Formula & Space group & Theory & Result \\
\hline
As2 K2 Pt1 Se6 & P$\bar{3}$ & HSE06 hybrid DFT & computed band gap E$_{g}$ 1.30 eV \\
KFeO2 & P41212 & r2SCAN+U & magnetic moment 0.00 μB per atom \\
Al1 Cr1 La1 S4 & I$\bar{4}$ & r2SCAN+rVV10 & magnetic moment 0.00 μB per atom \\
Al1 Au1 Sc1 & P$\bar{6}$2m & r2SCAN meta-GGA & formation energy per atom -0.82 eV atom⁻¹ \\